DFT results

crystal & symmetry & case & expt. & method & computed band gap [eV] \\
\hline
O3PdSr & P6_3/mmc, #194 & - & - & DD-r2SCANH & 3.56 \\
LaBiIn2O6 & Pmn21 & -1% biaxial strain in the (010) plane & - & PBEsol & 2.79 \\
YOF & R-3m & on the lattice of BiOF & - & r2SCAN+SOC & 5.12 \\
Hf2Sn3Te10 & P-3m1 & -1% biaxial strain in the (0001) plane & - & HSE06+D3(BJ) & 0.00 \\
IrTi & Pmma, #51 & - & IrTi (phase not stated): band gap 0 eV (a metal, no gap) & LDA & 0.00 \\
Al3Pt2 & P6_3/mmc, #194 & - & - & PBEsol & 0.00 \\
EuZnIn & Imm2 & - & - & HSE06 & 0.00 \\
RuTi3Zn2 & P4/mmm, #123 & - & - & HSE06 & 0.00 \\